Compound & System & Method & Remark & Quadrupole coupling C_Q of ²H [MHz] & Field-gradient asymmetry η \\
\hline
amorphous InGaZnO4 & H atom (of a hydroxyl; nearest O at 0.974 and 2.32 Å; its O has Zn at 2.08 Å (which has 4 O), Ga at 2.13 Å (5 O), In at 2.18 Å (5 O)) at interstitial H (charge +1; as a hydroxyl; nearest metals Zn at 2.5 Å, Ga at 2.5 Å, In at 2.6 Å, In at 3.4 Å and In at 3.4 Å) & DFT-r2SCAN & such values missed their lab check, which had only other elements; a learned potential made the glass & 0.275 & 0.05 \\